Calculated properties

Y10FeNiTe8 (space group P4/m) by HSE06 (remark: doubtful: the cell and its end members may not have kept one structure) → energy of mixing from Y5NiTe4 and Y5FeTe4 in the I4/m structure 2.523 meV/atom